First-principles data

When Al2B5N4Sb3 (space group R3m) is calculated with r2SCAN+rVV10, the calculated energy gap is 0.00 eV.
When SrAg2SnS3Se (space group P2) is calculated with r2SCAN, the conduction-band effective mass is 0.29 m₀.
Measurements on GeSe (Pnma) at ambient pressure find a band gap of 1.08 eV (indirect). When germanium selenide (GeSe) (space group F-43m) (P = 2 GPa) is calculated with rev-vdW-DF2, the calculated energy gap is 0.00 eV.
Experiment gives unstrained Be5Fe (phase not stated) a density of 3.289 g/cm³ (X-ray density). When Be5Fe (space group F-43m) (uniaxial [001] strain of -3%) is calculated with PBEsol, the mass density is 3.507 g/cm^3, the avg. NN distance r_NN is 2.125 angstrom, the shortest center-to-vertex distance in the Be coordination polyhedron is 2.015 angstrom, the d_max from Be to its first coordination shell is 2.495 angstrom and the mean strain normal to the load axis is 0.730 %.
When Kr (solid, Fm-3m) at ambient pressure is measured, the electron mass is 0.5 m_e (from Wannier series of methyl iodide impurity, impurity absorption spectra). When krypton (Kr) (space group Im-3m) (P = 2 GPa) is calculated with LDA+SOC, the conduction-band effective mass is 0.40 m₀.
We ran HSE06+D3(BJ) on C22H14N2 (space group P21/c) (P = 1 GPa) and found that its lowest Γ-point phonon frequency excluding acoustic modes (imaginary reported as negative) is 44.52 cm^-1.
When unstrained CrSi2 (C40, P6222) is measured, the band gap is 0.35 eV (single crystal). When C40 CrSi2 (space group P6222) (+2% uniaxial strain along [11-20]) is calculated with r2SCAN50, the calculated energy gap is 3.93 eV.
When MgCd2Sn2S5 (space group R-3m) (constrained to the MgCd2Sn2Se5 lattice) is calculated with r2SCAN, the elastic constant C11 is 69.17 GPa, the elastic constant C12 is 30.51 GPa, the elastic constant C13 is 21.45 GPa, the elastic constant C33 is 80.92 GPa and the elastic constant C44 is -0.11 GPa.
When Mn2FePtNi8 (space group Cm) (+1.6% biaxial strain in (100), no Poisson relaxation) is calculated with PBEsol, the magnetic moment is 1.22 μB/atom.
When ZnRh7 (space group Fm-3m) is calculated with GFN1-xTB (tight binding), the lowest Γ-point phonon frequency excluding acoustic modes (imaginary reported as negative) is 76.46 cm^-1.
When LaMoO4 (space group C2/c) is calculated with MACE-MPA-0 (machine-learned potential), the volume is 14.2 Å3/atom.
When HfZrMo4O16 (space group C2) ((001) plane strained biaxially by +1%) is calculated with GW (G0W0@r2SCAN), the calculated smallest direct gap is 4.687 eV and the median optical excitation energy is 8.601 eV.
We ran HSE06+D3 on GaSCl (space group Amm2) (+1.5% biaxial strain in the (001) plane) and found that its calculated energy gap is 3.77 eV.
When CoNiCu5 (space group Cm) is calculated with vdW-DF-C09, the electronic density of states near the Fermi level (within about 0.2 eV) is 0.772 states/eV per atom, the spin polarization around the Fermi energy is -39.17 % and the largest on-site spin moment is 1.374 μ_B.
In the lab, V2O3 (R-3c) shows an ordered moment of 1.2 μB (for V). We ran r2SCAN+SOC on corundum-type V2O3 (space group R-3c) and found that its electronic density of states near the Fermi level (within about 0.2 eV) is 0.509 states/eV per atom, its largest on-site spin moment is 1.906 μ_B and its highest atom-resolved orbital moment m_L in absolute value is 0.030 μ_B.
We ran PET-OMAD-S (machine-learned potential) on Nb3Pt4 (space group I4/mmm) and found that its elastic constant C44 is 103.2 GPa and its Hill-averaged Poisson ratio is 0.379.